Crystal & Case & Theory & Remark & Total electron-impact ionization cross section at 70 eV [Å²] & Total electron-impact ionization cross section at 100 eV [Å²] & Total electron-impact ionization cross section at 200 eV [Å²] & Total electron-impact ionization cross section at 500 eV [Å²] & Total electron-impact ionization cross section at 1000 eV [Å²] \\
\hline
gaseous [CuBr]2 & name: copper monobromide dimer & binary-encounter-Bethe (BEB) theory on G0W0 levels//ωB97X-D3(BJ) & not checked against measurements & 13.6 & 14.2 & 13.0 & 8.93 & 5.84 \\